crystal	space group	method	net moment [μB/atom]
AgCsF5	No. 71	DFT (r2SCAN)	0.00